With LAK on r2SCAN geometries, we obtain for an In atom (neighbours O at 2.15, 2.19, 2.20 and 2.20 Å; H at 1.74 Å; nearest metal Zn at 3.08 Å; 1.74 Å from the defect) at an O vacancy with one H 3.7 Å away (charge -1; as H on metal; the missing O was bonded to 1 In and 2 Zn; the metals nearest to the vacant site are Zn at 1.7 Å, In at 1.8 Å, Zn at 1.8 Å, Zn at 3.0 Å and In at 3.4 Å) in amorphous In-Zn-O with In:Zn = 2:1 (remark: such values missed their lab check, which had only other elements; a learned potential made the glass; it may ionize in a larger cell; metals trap two of the electrons, and in HSE06 such forms are almost never as stable as charge +1) a quadrupole coupling constant C_Q of ¹¹⁵In of -296 MHz and an electric-field-gradient (EFG) asymmetry η of 0.37.
With DFT (r2SCAN), we obtain for an In atom (bonded to 6 O; 3.87 Å from the defect) at an O vacancy (charge 0; the missing O was bonded to 1 In and 2 Ga; nearest metals In at 1.7 Å, Ga at 1.8 Å, Ga at 2.6 Å, Ga at 3.1 Å and In at 3.8 Å) in amorphous In-Ga-Zn oxide (In:Ga:Zn = 3:2:1) (remark: such values missed their lab check, which had only other elements; a learned potential made the glass; the sign means little, as η is near 1) a quadrupole coupling constant C_Q of ¹¹⁵In of 164 MHz and an electric-field-gradient (EFG) asymmetry η of 0.91.
With HSE06 on r2SCAN geometries, we obtain for an In atom (bonded to 5 O; to 6 O without the defect; 2.33 Å from the defect) at an O vacancy (charge +2; the missing O was bonded to 1 In and 2 Ga; nearest metals Ga at 2.1 Å, Ga at 2.2 Å, In at 2.3 Å, Ga at 3.2 Å and In at 3.5 Å) in amorphous In-Ga-O with In:Ga = 2:1 (remark: such values missed their lab check, which had only other elements; a learned potential made the glass) a quadrupole coupling constant C_Q of ¹¹⁵In of 334 MHz.